Computed values

Q: What does r2SCAN meta-GGA give for Cr4SiS8 [F-43m]?
A: The ΔE_f is -0.93 eV/atom.

Task: estimate the r2SCAN meta-GGA result for Fe4Ni3 [I4/mmm].
Answer: atomic volume 11.3 A^3/atom

Task: estimate the r2SCAN meta-GGA result for CoW5B18 [P3m1].
Answer: calculated band gap E_g 0.00 eV

Task: estimate the the study of adsorption in HSE06 (starting from r²SCAN's structures) result for a (041) slab of CoYB4 [Pbam].
Answer: E_ads(O) from HSE06 -1.43 eV, E_ads(S) from HSE06 -1.95 eV and E_ads(O) − E_ads(S) (HSE06) 0.53 eV